DFT results

According to r2SCAN+rVV10 with HSE06 band edges, Fm-3m TaC(100) on P2/c ScTaO4(010) (remark: this method failed a lab check: a barrier's change between two metals on one substrate) has an n-type SBH of 0.818 eV and a p-type SBH of 4.97 eV.